Relaxed structures from a DFT study of Co substituting for Ni at the coincidence interface of NiAl(110) with O-terminated α-quartz SiO2(0001)

They can include metastable forms and reference structures, such as a clean host or a free molecule. Learned potentials proposed many of the starting structures, and made any amorphous part.

A slab (Al92CoNi91O96Si40, net moment 3.5 μB), relaxed in r2SCAN with the first 54 atoms held:
320
Lattice="8.5906 0 0 0 20.2483 0 0 0 36.5" pbc="T T F"
Si 1.721 12.199 15.049
O 2.204 10.683 15.067
Si 1.805 7.101 15.336
Si 5.924 9.851 15.316
Si 1.688 17.089 15.341
Si 6.051 14.707 15.378
Si 6.151 19.43 15.353
Si 1.35 2.234 15.541
Si 5.831 4.633 15.468
O 5.475 0.411 16.125
O 1.165 8.38 16.137
O 6.087 8.532 16.229
O 5.422 11.062 16.289
O 6.557 13.489 16.318
O 2.344 15.921 16.283
O 1.01 3.581 16.354
O 2.326 6.003 16.386
O 5.229 15.69 16.383
O 0.728 17.831 16.438
O 6.41 18.176 16.367
O 6.87 3.853 16.504
Al 2.36 9.73 16.47
O 1.416 0.973 16.603
O 4.889 5.296 16.65
O 1.46 12.817 16.575
Al 8.49 4.444 17.481
Al 3.287 5 17.531
Al 5.874 12.322 17.498
Al 5.809 16.915 17.548
Al 3.006 16.685 17.829
Al 0.069 16.781 17.811
Al 0.117 0.612 17.944
Al 2.833 0.674 17.907
Al 5.644 0.659 17.853
Al 0.334 8.46 17.875
Al 0.188 12.48 17.932
Al 2.891 12.56 17.924
Ni 1.487 14.754 17.912
Al 5.774 8.43 17.958
Ni 4.417 14.513 18.017
Ni 7.367 14.653 18.017
Al 5.869 4.613 18.116
Ni 4.17 10.477 18.078
Ni 1.561 18.764 18.133
Ni 7.201 18.951 18.122
Ni 7.101 2.482 18.219
Ni 1.925 3.15 18.195
Ni 1.363 6.28 18.234
Ni 4.206 18.799 18.171
Ni 4.3 2.659 18.31
Ni 7.466 6.517 18.319
Ni 7.521 10.481 18.267
Ni 2.962 8.428 18.371
Ni 1.549 10.507 18.466
O 3.619 18.618 6.503
O 4.514 12.818 6.594
O 8.092 16.005 6.605
O 0.291 10.148 6.721
O 0.01 0.393 6.843
O 4.612 2.855 6.845
O 8.557 5.291 6.849
O 4.347 7.271 6.869
O 5.251 11.876 7.678
O 0.922 4.362 7.765
O 5.014 16.925 7.787
O 0.912 19.724 7.817
O 5.271 1.83 7.906
O 0.965 9.303 7.919
Si 7.526 16.323 8.05
Si 3.849 18.122 8.016
O 5.217 6.631 8.067
Si 4.049 12.869 8.143
Si 8.335 10.336 8.233
O 6.292 17.476 8.171
Si 8.288 0.369 8.429
Si 4.066 2.82 8.365
Si 8.296 5.2 8.44
Si 3.971 7.627 8.402
O 2.627 12.288 8.579
O 6.916 9.77 8.677
O 6.961 14.954 8.742
O 2.58 17.402 8.699
O 2.62 2.28 8.757
O 7.056 4.423 9.072
O 2.669 7.039 9.106
O 4.365 9.04 9.066
O 0.115 11.642 9.106
O 4.423 14.099 9.108
O 8.553 17.044 9.089
O 4.403 19.228 9.071
O 7.015 19.92 9.057
O 0.128 1.6 9.385
O 4.447 3.98 9.424
O 0.092 6.423 9.421
Si 5.734 9.573 9.749
Si 1.529 12.127 9.747
Si 5.807 14.618 9.795
Si 1.383 17.334 9.763
Si 5.695 19.639 9.929
Si 1.565 2.074 9.953
Si 5.845 4.387 10.13
Si 1.427 6.997 10.13
O 5.404 10.954 10.512
O 1.347 13.516 10.526
O 1.287 18.724 10.611
O 5.353 0.793 10.682
O 1.101 8.476 10.689
O 5.47 15.914 10.69
O 1.327 3.46 10.764
O 5.669 5.839 10.815
O 6.234 8.462 10.815
O 2.008 10.985 10.789
O 6.306 13.433 10.781
O 1.713 16.148 10.814
O 2.147 0.958 10.962
O 6 18.516 11.057
O 6.156 3.276 11.268
O 1.822 5.998 11.357
Si 1.655 9.666 11.635
Si 5.829 12.111 11.555
Si 1.588 14.736 11.551
Si 6.063 7.13 11.69
Si 5.788 17.075 11.746
Si 1.777 19.813 11.689
Si 5.725 1.824 11.849
Si 1.515 4.523 11.954
O 3.014 9.156 12.33
O 2.978 14.537 12.372
O 7.461 6.892 12.469
O 7.064 11.631 12.46
O 4.531 12.421 12.476
O 0.285 14.746 12.535
O 3.07 19.316 12.513
O 7.151 16.767 12.577
O 4.381 2.006 12.743
O 0.518 10.004 12.728
O 4.487 17.106 12.73
O 0.58 20.117 12.729
O 6.928 1.28 12.767
O 0.124 4.592 12.815
O 4.872 7.338 12.763
O 2.749 4.113 12.926
Si 3.886 13.626 13.338
Si 3.948 8.472 13.431
Si 8.174 15.882 13.443
Si 8.122 11.024 13.493
Si 3.876 18.369 13.533
Si 8.121 0.661 13.641
Si 8.047 5.869 13.562
Si 3.683 3.058 13.72
O 0.822 16.734 14.042
O 4.851 9.607 14.132
O 5.102 14.36 14.113
O 5.176 19.108 14.118
O 0.358 12.251 14.18
O 0.23 1.899 14.435
O 0.664 6.549 14.374
O 4.874 3.826 14.499
O 2.901 13.115 14.5
O 6.825 5.527 14.576
O 3.068 7.731 14.57
O 7.354 10.218 14.66
O 7.587 19.859 14.744
O 2.796 2.309 14.84
O 7.402 15.331 14.755
O 2.925 17.974 14.787
Ni 7.176 16.69 19.719
Ni 4.481 12.614 19.768
Ni 7.213 12.614 19.827
Ni 1.525 16.65 19.848
Ni 4.454 16.678 19.779
Ni 7.221 0.533 19.925
Al 0.119 14.621 19.904
Al 2.966 14.636 19.872
Al 5.851 14.644 19.902
Ni 1.517 0.436 19.987
Ni 4.359 0.492 19.992
Al 0.157 2.54 19.962
Ni 7.337 4.528 20.027
Ni 4.3 4.555 20.018
Al 5.811 6.528 20.04
Al 2.989 6.612 20.007
Ni 7.272 8.547 19.997
Al 5.837 10.588 19.98
Ni 1.553 12.592 20.018
Al 0.062 18.698 19.987
Al 5.801 18.742 19.991
Al 5.795 2.545 20.13
Ni 1.556 4.577 20.14
Ni 4.518 8.579 20.128
Al 2.92 18.688 20.058
Al 2.913 2.48 20.177
Al 0.156 6.569 20.218
Ni 1.478 8.593 20.245
Al 0.077 10.595 20.237
Al 3.061 10.557 20.167
Ni 1.547 14.634 21.887
Ni 7.242 14.643 21.923
Ni 4.416 14.656 21.896
Al 0.069 16.654 21.9
Al 2.978 16.654 21.906
Al 5.834 16.672 21.911
Al 0.078 0.473 22
Al 2.945 0.459 22.048
Al 5.823 0.475 22.018
Ni 7.282 2.497 22.031
Al 0.079 12.638 22.013
Al 3.019 12.632 21.993
Al 5.821 12.635 21.954
Ni 1.488 18.678 22.014
Ni 4.405 18.679 22
Ni 7.244 18.694 22.012
Ni 1.483 2.496 22.088
Ni 4.388 2.499 22.094
Al 0.103 4.527 22.117
Al 2.963 4.531 22.124
Al 5.828 4.521 22.072
Ni 4.408 6.538 22.054
Ni 7.231 6.524 22.096
Ni 1.587 6.559 22.137
Al 2.998 8.569 22.13
Al 5.865 8.561 22.104
Ni 1.571 10.608 22.133
Ni 4.456 10.595 22.108
Ni 7.203 10.621 22.108
Al 0.076 8.571 22.155
Al 0.106 14.642 23.949
Al 2.97 14.647 23.947
Ni 1.539 16.664 23.914
Ni 1.507 0.493 24.048
Ni 4.403 0.474 24.048
Ni 7.251 0.472 24.042
Ni 1.563 12.611 24.023
Ni 7.219 12.628 24.041
Al 5.82 14.656 23.958
Ni 4.402 16.685 23.979
Ni 7.238 16.668 23.996
Al 0.095 18.695 24.017
Al 2.948 18.699 24.007
Al 5.822 18.693 24.032
Al 0.084 2.514 24.103
Al 2.951 2.503 24.094
Al 5.84 2.493 24.098
Ni 4.415 4.505 24.133
Al 2.996 6.545 24.147
Al 5.82 6.541 24.139
Al 0.1 6.551 24.128
Ni 4.42 8.568 24.127
Ni 7.261 8.574 24.148
Al 0.096 10.603 24.095
Al 2.987 10.598 24.104
Al 5.836 10.607 24.125
Ni 4.419 12.62 24.087
Ni 1.527 4.545 24.152
Ni 7.251 4.534 24.158
Ni 1.538 8.576 24.16
Ni 4.356 14.682 25.948
Ni 7.285 14.671 25.946
Al 0.173 16.662 25.934
Al 2.951 0.479 26.046
Al 0.096 12.629 25.992
Ni 1.548 14.624 25.978
Al 2.92 16.677 25.978
Ni 1.53 18.716 26.048
Ni 4.344 18.698 26.017
Ni 7.291 18.666 26.024
Al 5.828 0.422 26.09
Al 0.097 0.48 26.055
Ni 1.53 2.502 26.106
Ni 4.395 2.483 26.111
Ni 7.254 2.496 26.118
Al 2.971 4.518 26.148
Ni 1.564 6.562 26.127
Ni 7.243 6.554 26.135
Al 2.99 8.585 26.136
Al 5.819 8.583 26.139
Ni 1.529 10.596 26.099
Ni 4.407 10.611 26.087
Ni 7.264 10.611 26.103
Al 2.998 12.62 26.11
Al 5.788 16.661 26.082
Al 0.105 4.547 26.184
Al 5.819 4.522 26.181
Ni 4.398 6.553 26.202
Al 0.102 8.55 26.181
Al 5.78 12.704 26.202
Ni 1.484 12.646 27.924
Ni 7.349 12.613 27.941
Ni 7.441 16.677 27.857
Ni 1.556 0.467 27.977
Ni 4.351 0.456 28.019
Ni 7.272 0.459 28.013
Ni 5.866 14.74 27.952
Ni 4.216 16.62 27.97
Ni 1.49 16.668 28.038
Co 5.773 18.528 28.019
Ni 1.564 4.475 28.07
Ni 0.116 6.468 28.105
Ni 1.572 8.632 28.087
Ni 4.386 8.663 28.071
Ni 7.241 8.652 28.088
Al 0.064 14.597 28.058
Al 3.002 14.584 28.071
Al 0.09 18.76 28.098
Al 5.817 2.447 28.158
Al 0.109 2.464 28.217
Al 2.967 2.484 28.232
Ni 7.254 4.476 28.152
Ni 4.362 4.567 28.165
Al 5.905 6.645 28.225
Al 0.118 10.657 28.214
Al 2.955 10.676 28.161
Al 5.844 10.65 28.152
Al 2.99 18.685 28.167
Al 2.877 6.579 28.269
Al 5.89 16.613 29.631
Al 0.101 7.995 29.79
Al 5.83 20.091 29.759
Al 5.827 4.532 29.993
Al 8.588 16.664 29.958

A slab (Al92CoNi91O96Si40, net moment 3.2 μB), relaxed in r2SCAN with the first 54 atoms held:
320
Lattice="8.5906 0 0 0 20.2483 0 0 0 36.5" pbc="T T F"
Si 1.721 12.199 15.049
O 2.204 10.683 15.067
Si 1.805 7.101 15.336
Si 5.924 9.851 15.316
Si 1.688 17.089 15.341
Si 6.051 14.707 15.378
Si 6.151 19.43 15.353
Si 1.35 2.234 15.541
Si 5.831 4.633 15.468
O 5.475 0.411 16.125
O 1.165 8.38 16.137
O 6.087 8.532 16.229
O 5.422 11.062 16.289
O 6.557 13.489 16.318
O 2.344 15.921 16.283
O 1.01 3.581 16.354
O 2.326 6.003 16.386
O 5.229 15.69 16.383
O 0.728 17.831 16.438
O 6.41 18.176 16.367
O 6.87 3.853 16.504
Al 2.36 9.73 16.47
O 1.416 0.973 16.603
O 4.889 5.296 16.65
O 1.46 12.817 16.575
Al 8.49 4.444 17.481
Al 3.287 5 17.531
Al 5.874 12.322 17.498
Al 5.809 16.915 17.548
Al 3.006 16.685 17.829
Al 0.069 16.781 17.811
Al 0.117 0.612 17.944
Al 2.833 0.674 17.907
Al 5.644 0.659 17.853
Al 0.334 8.46 17.875
Al 0.188 12.48 17.932
Al 2.891 12.56 17.924
Ni 1.487 14.754 17.912
Al 5.774 8.43 17.958
Ni 4.417 14.513 18.017
Ni 7.367 14.653 18.017
Al 5.869 4.613 18.116
Ni 4.17 10.477 18.078
Ni 1.561 18.764 18.133
Ni 7.201 18.951 18.122
Ni 7.101 2.482 18.219
Ni 1.925 3.15 18.195
Ni 1.363 6.28 18.234
Ni 4.206 18.799 18.171
Ni 4.3 2.659 18.31
Ni 7.466 6.517 18.319
Ni 7.521 10.481 18.267
Ni 2.962 8.428 18.371
Ni 1.549 10.507 18.466
O 3.621 18.617 6.502
O 4.513 12.818 6.593
O 8.093 16.005 6.605
O 0.291 10.147 6.722
O 0.007 0.393 6.843
O 4.614 2.854 6.846
O 8.555 5.292 6.849
O 4.351 7.268 6.871
O 5.251 11.877 7.676
O 0.921 4.362 7.764
O 5.014 16.923 7.789
O 0.911 19.724 7.815
O 5.273 1.829 7.908
O 0.966 9.303 7.92
Si 3.85 18.122 8.016
O 5.218 6.63 8.072
Si 4.05 12.869 8.143
Si 7.527 16.323 8.05
Si 8.336 10.336 8.233
O 6.293 17.475 8.171
Si 8.287 0.368 8.429
Si 4.067 2.819 8.366
Si 8.296 5.2 8.44
Si 3.972 7.627 8.402
O 2.629 12.287 8.579
O 6.916 9.77 8.678
O 6.962 14.954 8.743
O 2.58 17.402 8.698
O 2.621 2.279 8.757
O 7.057 4.422 9.073
O 2.668 7.04 9.104
O 4.365 9.041 9.065
O 0.115 11.643 9.105
O 4.423 14.099 9.107
O 8.554 17.044 9.09
O 4.404 19.228 9.07
O 7.017 19.919 9.059
O 0.129 1.6 9.385
O 4.447 3.979 9.425
O 0.092 6.423 9.422
Si 5.734 9.573 9.749
Si 1.529 12.128 9.747
Si 5.807 14.618 9.796
Si 1.383 17.335 9.763
Si 5.695 19.638 9.93
Si 1.565 2.074 9.952
Si 5.846 4.386 10.131
Si 1.427 6.998 10.13
O 5.403 10.953 10.512
O 1.347 13.518 10.524
O 1.288 18.725 10.61
O 5.352 0.792 10.682
O 1.102 8.476 10.688
O 5.47 15.913 10.691
O 1.327 3.461 10.762
O 5.669 5.838 10.816
O 6.233 8.461 10.814
O 2.006 10.986 10.79
O 6.307 13.432 10.781
O 1.713 16.149 10.815
O 2.147 0.959 10.963
O 5.999 18.515 11.058
O 6.157 3.275 11.269
O 1.823 5.999 11.356
Si 1.655 9.666 11.635
Si 5.829 12.111 11.556
Si 1.589 14.736 11.551
Si 6.063 7.13 11.69
Si 5.787 17.074 11.747
Si 1.778 19.813 11.689
Si 5.725 1.824 11.849
Si 1.516 4.524 11.953
O 3.014 9.156 12.329
O 2.978 14.537 12.371
O 7.461 6.893 12.469
O 7.064 11.63 12.46
O 4.531 12.421 12.476
O 0.285 14.746 12.534
O 3.07 19.315 12.512
O 7.15 16.767 12.577
O 4.381 2.006 12.743
O 0.518 10.003 12.728
O 4.487 17.105 12.731
O 0.581 20.116 12.73
O 6.929 1.279 12.767
O 0.125 4.592 12.814
O 4.872 7.338 12.764
O 2.749 4.112 12.925
Si 3.886 13.626 13.338
Si 3.948 8.472 13.431
Si 8.174 15.881 13.443
Si 8.122 11.023 13.493
Si 3.876 18.369 13.533
Si 8.121 0.66 13.641
Si 8.047 5.869 13.561
Si 3.683 3.058 13.719
O 0.822 16.733 14.042
O 4.851 9.607 14.132
O 5.102 14.361 14.113
O 5.176 19.108 14.118
O 0.359 12.251 14.18
O 0.23 1.899 14.435
O 0.664 6.548 14.374
O 4.873 3.827 14.5
O 2.901 13.115 14.5
O 6.825 5.526 14.576
O 3.068 7.731 14.569
O 7.354 10.218 14.66
O 7.588 19.859 14.744
O 2.796 2.309 14.84
O 7.402 15.331 14.755
O 2.925 17.975 14.787
Ni 7.176 16.691 19.718
Ni 4.481 12.614 19.769
Ni 7.214 12.614 19.828
Ni 1.525 16.65 19.846
Ni 4.454 16.679 19.778
Ni 7.222 0.533 19.927
Al 0.119 14.62 19.903
Al 2.965 14.635 19.872
Al 5.851 14.644 19.901
Ni 1.516 0.438 19.988
Ni 4.359 0.493 19.993
Al 0.158 2.541 19.963
Ni 7.338 4.529 20.025
Ni 4.3 4.555 20.018
Al 5.812 6.528 20.04
Al 2.989 6.612 20.007
Ni 7.273 8.547 19.995
Al 5.837 10.588 19.981
Ni 1.553 12.592 20.02
Al 0.062 18.699 19.985
Al 5.801 18.743 19.991
Al 5.795 2.545 20.131
Ni 1.558 4.578 20.138
Ni 4.518 8.579 20.127
Al 2.919 18.689 20.057
Al 2.913 2.48 20.179
Al 0.156 6.569 20.218
Ni 1.479 8.593 20.245
Al 0.077 10.595 20.239
Al 3.06 10.557 20.169
Ni 1.545 14.635 21.886
Ni 7.242 14.642 21.922
Ni 4.416 14.656 21.895
Al 0.067 16.653 21.895
Al 2.977 16.654 21.901
Al 5.835 16.672 21.909
Al 0.077 0.473 22.004
Al 5.823 0.475 22.02
Ni 7.282 2.498 22.031
Al 0.08 12.638 22.015
Al 3.019 12.633 21.996
Al 5.82 12.635 21.955
Ni 1.486 18.677 22.013
Ni 4.403 18.679 21.996
Ni 7.246 18.695 22.009
Al 2.945 0.459 22.05
Ni 1.483 2.491 22.09
Ni 4.389 2.498 22.095
Al 0.105 4.526 22.116
Al 2.963 4.529 22.124
Al 5.829 4.52 22.072
Ni 4.408 6.539 22.053
Ni 7.232 6.524 22.096
Ni 1.588 6.558 22.138
Al 2.998 8.57 22.131
Al 5.865 8.561 22.103
Ni 1.572 10.612 22.138
Ni 4.456 10.596 22.109
Ni 7.203 10.622 22.11
Al 0.077 8.572 22.155
Al 0.104 14.64 23.949
Al 2.971 14.646 23.947
Ni 1.534 16.661 23.901
Ni 7.248 0.47 24.05
Ni 1.564 12.616 24.034
Ni 7.217 12.628 24.044
Al 5.819 14.655 23.956
Ni 4.399 16.683 23.97
Ni 7.241 16.666 23.993
Al 0.091 18.693 24.02
Al 2.948 18.697 24.005
Al 5.822 18.692 24.024
Ni 1.507 0.482 24.056
Ni 4.407 0.474 24.05
Al 0.086 2.511 24.103
Al 2.952 2.5 24.095
Al 5.841 2.491 24.1
Ni 4.416 4.502 24.133
Al 0.101 6.549 24.128
Al 2.997 6.544 24.146
Al 5.82 6.539 24.138
Ni 4.42 8.567 24.126
Ni 7.262 8.572 24.148
Al 0.096 10.603 24.096
Al 2.988 10.599 24.106
Al 5.836 10.604 24.126
Ni 4.42 12.62 24.091
Ni 1.528 4.543 24.153
Ni 7.253 4.531 24.159
Ni 1.538 8.576 24.16
Ni 7.276 14.666 25.95
Al 0.176 16.659 25.931
Al 2.95 0.479 26.049
Al 0.095 12.626 25.995
Ni 1.547 14.618 25.975
Ni 4.361 14.678 25.954
Al 2.914 16.673 25.966
Ni 4.34 18.695 26.004
Ni 7.283 18.662 26.024
Al 5.829 0.415 26.101
Al 0.102 0.479 26.057
Ni 1.532 2.506 26.103
Ni 4.398 2.478 26.115
Ni 7.256 2.494 26.118
Al 2.974 4.516 26.148
Ni 1.567 6.56 26.127
Ni 7.243 6.553 26.135
Al 2.991 8.583 26.136
Al 5.819 8.582 26.139
Ni 1.529 10.591 26.099
Ni 4.407 10.608 26.09
Ni 7.265 10.607 26.103
Al 3 12.618 26.116
Al 5.784 16.664 26.054
Ni 1.535 18.716 26.05
Al 0.106 4.546 26.186
Al 5.82 4.521 26.182
Ni 4.399 6.552 26.2
Al 0.103 8.547 26.182
Al 5.781 12.698 26.202
Ni 7.407 16.649 27.834
Ni 1.482 12.637 27.926
Ni 7.351 12.616 27.942
Ni 4.236 16.59 27.938
Ni 1.556 0.46 27.983
Ni 4.345 0.47 28.02
Ni 7.297 0.487 28.017
Ni 5.873 14.728 27.962
Co 1.49 16.677 28.024
Ni 5.787 18.55 27.968
Ni 1.569 4.477 28.069
Ni 0.118 6.469 28.104
Ni 1.572 8.633 28.087
Ni 4.387 8.662 28.072
Ni 7.242 8.652 28.088
Al 0.078 14.602 28.063
Al 2.979 14.596 28.076
Al 0.068 18.748 28.098
Al 0.119 2.471 28.221
Al 2.966 2.484 28.234
Al 5.819 2.452 28.162
Ni 7.253 4.482 28.154
Ni 4.364 4.569 28.166
Al 5.904 6.646 28.224
Al 5.846 10.649 28.154
Al 0.115 10.654 28.216
Al 2.956 10.674 28.163
Al 3.023 18.668 28.161
Al 2.879 6.581 28.27
Al 5.883 16.75 29.602
Al 5.844 20.002 29.702
Al 0.101 7.993 29.79
Al 0.013 16.669 29.931
Al 5.826 4.54 29.996

A slab (Al92CoNi91O96Si40, net moment 2.7 μB), relaxed in r2SCAN with the first 54 atoms held:
320
Lattice="8.5906 0 0 0 20.2483 0 0 0 36.5" pbc="T T F"
Si 1.721 12.199 15.049
O 2.204 10.683 15.067
Si 1.805 7.101 15.336
Si 5.924 9.851 15.316
Si 1.688 17.089 15.341
Si 6.051 14.707 15.378
Si 6.151 19.43 15.353
Si 1.35 2.234 15.541
Si 5.831 4.633 15.468
O 5.475 0.411 16.125
O 1.165 8.38 16.137
O 6.087 8.532 16.229
O 5.422 11.062 16.289
O 6.557 13.489 16.318
O 2.344 15.921 16.283
O 1.01 3.581 16.354
O 2.326 6.003 16.386
O 5.229 15.69 16.383
O 0.728 17.831 16.438
O 6.41 18.176 16.367
O 6.87 3.853 16.504
Al 2.36 9.73 16.47
O 1.416 0.973 16.603
O 4.889 5.296 16.65
O 1.46 12.817 16.575
Al 8.49 4.444 17.481
Al 3.287 5 17.531
Al 5.874 12.322 17.498
Al 5.809 16.915 17.548
Al 3.006 16.685 17.829
Al 0.069 16.781 17.811
Al 0.117 0.612 17.944
Al 2.833 0.674 17.907
Al 5.644 0.659 17.853
Al 0.334 8.46 17.875
Al 0.188 12.48 17.932
Al 2.891 12.56 17.924
Ni 1.487 14.754 17.912
Al 5.774 8.43 17.958
Ni 4.417 14.513 18.017
Ni 7.367 14.653 18.017
Al 5.869 4.613 18.116
Ni 4.17 10.477 18.078
Ni 1.561 18.764 18.133
Ni 7.201 18.951 18.122
Ni 7.101 2.482 18.219
Ni 1.925 3.15 18.195
Ni 1.363 6.28 18.234
Ni 4.206 18.799 18.171
Ni 4.3 2.659 18.31
Ni 7.466 6.517 18.319
Ni 7.521 10.481 18.267
Ni 2.962 8.428 18.371
Ni 1.549 10.507 18.466
O 3.619 18.619 6.503
O 4.513 12.818 6.593
O 8.094 16.006 6.606
O 0.291 10.148 6.721
O 0.011 0.391 6.844
O 4.61 2.857 6.844
O 8.558 5.291 6.85
O 4.347 7.271 6.869
O 5.25 11.876 7.676
O 0.923 4.361 7.767
O 5.013 16.924 7.787
O 0.913 19.723 7.818
O 5.271 1.831 7.903
O 0.966 9.303 7.919
Si 7.526 16.323 8.05
Si 3.849 18.122 8.016
O 5.216 6.63 8.068
Si 4.049 12.869 8.143
Si 8.335 10.336 8.233
O 6.292 17.476 8.17
Si 8.288 0.367 8.43
Si 4.066 2.821 8.365
Si 8.296 5.2 8.441
Si 3.97 7.627 8.402
O 2.628 12.287 8.579
O 6.916 9.77 8.678
O 6.961 14.954 8.742
O 2.579 17.402 8.698
O 2.62 2.279 8.757
O 7.056 4.422 9.072
O 2.668 7.04 9.105
O 4.365 9.041 9.066
O 0.115 11.643 9.106
O 4.423 14.099 9.107
O 8.552 17.044 9.09
O 4.403 19.227 9.071
O 7.015 19.919 9.057
O 0.129 1.599 9.385
O 4.447 3.979 9.424
O 0.092 6.423 9.422
Si 5.734 9.573 9.749
Si 1.529 12.127 9.747
Si 5.807 14.618 9.795
Si 1.382 17.335 9.763
Si 5.695 19.638 9.929
Si 1.565 2.074 9.953
Si 5.845 4.386 10.13
Si 1.427 6.998 10.13
O 5.404 10.953 10.512
O 1.347 13.518 10.525
O 1.287 18.725 10.611
O 5.353 0.792 10.682
O 1.101 8.476 10.689
O 5.47 15.913 10.69
O 1.327 3.46 10.763
O 5.668 5.838 10.815
O 6.234 8.461 10.814
O 2.007 10.986 10.79
O 6.307 13.432 10.78
O 1.712 16.149 10.815
O 2.147 0.958 10.963
O 6 18.515 11.058
O 6.157 3.275 11.268
O 1.823 5.998 11.356
Si 1.655 9.666 11.636
Si 5.829 12.111 11.555
Si 1.589 14.736 11.551
Si 6.063 7.129 11.69
Si 5.788 17.074 11.746
Si 1.778 19.813 11.689
Si 5.725 1.824 11.849
Si 1.515 4.523 11.953
O 3.014 9.156 12.33
O 2.978 14.537 12.372
O 7.461 6.892 12.469
O 7.064 11.631 12.46
O 4.531 12.422 12.476
O 0.285 14.746 12.535
O 3.07 19.315 12.512
O 7.151 16.767 12.577
O 4.382 2.006 12.743
O 0.518 10.003 12.728
O 4.487 17.105 12.73
O 0.581 20.116 12.73
O 6.929 1.28 12.766
O 0.125 4.592 12.815
O 4.872 7.338 12.763
O 2.749 4.112 12.925
Si 3.886 13.626 13.338
Si 3.948 8.472 13.431
Si 8.174 15.881 13.443
Si 8.122 11.023 13.493
Si 3.876 18.368 13.533
Si 8.121 0.66 13.641
Si 8.047 5.868 13.561
Si 3.683 3.058 13.719
O 0.822 16.733 14.042
O 4.851 9.607 14.132
O 5.102 14.36 14.114
O 5.176 19.108 14.118
O 0.358 12.251 14.18
O 0.23 1.9 14.435
O 0.664 6.548 14.374
O 4.873 3.826 14.5
O 2.901 13.115 14.499
O 6.825 5.526 14.576
O 3.068 7.731 14.57
O 7.354 10.218 14.66
O 7.588 19.859 14.744
O 2.796 2.309 14.84
O 7.402 15.331 14.755
O 2.925 17.975 14.787
Ni 7.176 16.69 19.719
Ni 4.481 12.614 19.768
Ni 7.212 12.613 19.825
Ni 1.524 16.65 19.849
Ni 4.453 16.679 19.78
Ni 7.221 0.533 19.926
Al 0.118 14.621 19.904
Al 2.965 14.636 19.873
Al 5.851 14.645 19.902
Ni 1.517 0.436 19.986
Ni 4.358 0.493 19.991
Al 0.157 2.541 19.96
Ni 7.338 4.529 20.026
Ni 4.3 4.556 20.019
Al 5.812 6.529 20.04
Al 2.989 6.612 20.007
Ni 7.272 8.548 19.995
Al 5.836 10.588 19.98
Ni 1.552 12.593 20.018
Al 0.062 18.698 19.988
Al 5.801 18.742 19.992
Al 5.795 2.546 20.129
Ni 1.556 4.577 20.139
Ni 4.519 8.579 20.127
Al 2.919 18.688 20.059
Al 2.913 2.48 20.177
Al 0.156 6.57 20.218
Ni 1.478 8.594 20.245
Al 0.077 10.596 20.237
Al 3.061 10.557 20.167
Ni 1.545 14.636 21.888
Ni 7.241 14.646 21.925
Ni 4.418 14.658 21.897
Al 0.066 16.656 21.902
Al 2.978 16.655 21.907
Al 5.835 16.674 21.913
Al 0.078 0.473 21.999
Al 2.944 0.46 22.048
Al 5.822 0.476 22.017
Ni 7.282 2.498 22.027
Al 0.078 12.64 22.012
Al 3.019 12.634 21.992
Al 5.821 12.636 21.953
Ni 1.487 18.679 22.017
Ni 4.405 18.68 22
Ni 7.244 18.697 22.014
Ni 1.482 2.496 22.085
Ni 4.388 2.501 22.091
Al 0.103 4.528 22.117
Al 2.963 4.532 22.123
Al 5.828 4.521 22.073
Ni 4.407 6.54 22.052
Ni 7.231 6.522 22.098
Ni 1.587 6.559 22.138
Al 2.998 8.57 22.13
Al 5.865 8.561 22.103
Ni 1.571 10.609 22.133
Ni 4.456 10.597 22.107
Ni 7.202 10.622 22.106
Al 0.076 8.572 22.155
Al 0.104 14.644 23.949
Al 2.97 14.647 23.945
Ni 1.537 16.665 23.909
Ni 1.503 0.491 24.047
Ni 4.407 0.476 24.047
Ni 7.252 0.474 24.04
Ni 1.563 12.611 24.021
Ni 7.218 12.629 24.04
Al 5.82 14.658 23.962
Ni 4.407 16.686 23.98
Ni 7.232 16.676 24.01
Al 0.093 18.696 24.025
Al 2.952 18.7 24.011
Al 5.821 18.694 24.033
Al 0.086 2.514 24.101
Al 2.95 2.503 24.091
Al 5.838 2.493 24.095
Ni 4.412 4.504 24.134
Al 2.996 6.546 24.146
Al 5.819 6.54 24.139
Al 0.1 6.55 24.128
Ni 4.42 8.568 24.125
Ni 7.26 8.573 24.148
Al 0.095 10.603 24.094
Al 2.988 10.599 24.103
Al 5.836 10.607 24.124
Ni 4.419 12.623 24.089
Ni 1.529 4.546 24.153
Ni 7.251 4.528 24.163
Ni 1.537 8.578 24.16
Al 0.176 16.66 25.931
Al 2.947 0.477 26.034
Al 0.095 12.629 25.989
Ni 1.547 14.62 25.971
Ni 4.353 14.683 25.951
Ni 7.284 14.67 25.95
Al 2.914 16.674 25.961
Ni 4.346 18.689 26.024
Ni 7.291 18.667 26.034
Al 5.824 0.42 26.085
Al 0.101 0.483 26.06
Ni 1.535 2.507 26.102
Ni 4.391 2.483 26.111
Ni 7.253 2.499 26.111
Ni 1.564 6.563 26.126
Ni 7.243 6.555 26.135
Al 2.99 8.585 26.134
Al 5.818 8.584 26.138
Ni 1.528 10.596 26.099
Ni 4.407 10.611 26.087
Ni 7.264 10.611 26.103
Al 2.996 12.618 26.108
Al 5.787 16.668 26.104
Ni 1.537 18.712 26.052
Al 0.105 4.547 26.185
Al 2.972 4.521 26.151
Al 5.817 4.524 26.179
Ni 4.398 6.553 26.202
Al 0.102 8.55 26.181
Al 5.78 12.704 26.201
Ni 1.481 12.639 27.922
Ni 7.351 12.613 27.939
Ni 4.181 16.588 27.946
Ni 7.463 16.667 27.862
Ni 1.575 0.46 27.982
Ni 4.33 0.48 28.003
Co 7.258 0.459 28.006
Ni 5.869 14.751 27.95
Ni 1.494 16.679 28.033
Ni 5.806 18.555 28.016
Ni 1.559 4.472 28.071
Ni 7.247 4.492 28.148
Ni 0.119 6.47 28.106
Ni 1.573 8.632 28.086
Ni 4.384 8.663 28.071
Ni 7.241 8.653 28.087
Al 0.074 14.595 28.055
Al 2.987 14.57 28.076
Al 0.084 18.766 28.102
Al 5.824 2.449 28.161
Al 0.103 2.454 28.218
Al 2.962 2.491 28.236
Ni 4.371 4.565 28.168
Al 5.903 6.649 28.222
Al 5.844 10.649 28.151
Al 0.116 10.654 28.215
Al 2.955 10.676 28.16
Al 3.032 18.68 28.169
Al 2.877 6.576 28.269
Al 5.857 16.684 29.564
Al 5.792 20.086 29.719
Al 0.102 7.996 29.79
Al 5.829 4.546 30.002
Al 0.004 16.677 29.957
